At the DFT-r2SCAN level, Ni5RhZn6 (Cmmm) shows an average Bader charge of Ni of -0.21 e, an average Bader charge of Rh of -0.63 e and an average Bader charge of Zn of 0.28 e.
According to DFT-r2SCAN, Ti2Pd3Pt (Cmmm) has an on-site magnetic moment m_Ti of 0.52 μ_B.
At the r2SCAN+U shifted to the HSE06 gap level, Br$_{6}$LiNaU (P$\bar{3}$1c) shows a refractive index in the long-wavelength limit of 1.81, an electronic dielectric constant of 3.29, a 589 nm refractive index of 1.86, a long-wavelength Δn of 0.019, a birefringence (λ = 589 nm) of 0.022 and an Abbe value of 25.
At the r2SCAN+rVV10 shifted to the HSE06 gap level, PCl3 (Pnma) shows a n$_{a}$(589 nm) of 1.76, a refractive index along the b axis at 589 nm of 1.91 and a refractive index at 589 nm for light polarized along c of 1.91.